compound; symmetry; case; functional; adsorption energy of whole CH4 in r2SCAN [eV]
Ag2ZnSiSe3S; Cm, no. 8; (010) face; r2SCAN; -0.12
Fe2P-type Pt2Ge; -; (11-21) face; r2SCAN; -0.06
Sm2Ga2Se (samarium gallium selenide); R-3m, no. 166; (01-15) face; r2SCAN; -0.19
Sc-Co-Cu-Sn compound Sc2CoCuSn2; Pmc21, no. 26; (011) face; r2SCAN; -0.27
Han purple (BaCuSi2O6); I4/mmm, no. 139; (001) face; r2SCAN; -0.18
La4Ti9Si4O30; C2/m, no. 12; (10-1) face; r2SCAN; -0.24
Y-Ru compound Y2Ru; I4/mcm, no. 140; (100) face; r2SCAN; -0.08
inverse spinel nickel ferrite; Imma, no. 74; (110) face; r2SCAN; -0.11
MgHf3N4; I4/mmm; (100) surface; r2SCAN; -0.12
Nb-Ga compound Nb5Ga4; P63/mcm, no. 193; (10-10) face; r2SCAN; -0.35
ScVGe; I4/mmm; (001) surface; r2SCAN; -0.14
Sc-Ru-Al compound Sc2RuAl3; P63/mmc, no. 194; (10-10) face; r2SCAN; -0.20
Sc4Sn2N (scandium tin nitride); I4/mmm, no. 139; (001) face; r2SCAN; -0.18
Chevrel-phase SmMo6S8; -; (11-20) face; r2SCAN; -0.24
Sc2NiSi3 (scandium nickel silicide); Fmmm, no. 69; (111) face; r2SCAN; -0.16
BiAsSe3; R3m, no. 160; (11-20) face; r2SCAN; -0.09